DFT results

IrRuSc₂(110) surface [Fm3̄m], slab thickness = 9.0 Å by r2SCAN+SOC => density of states within about 0.2 eV of the Fermi level 0.769 states/eV per atom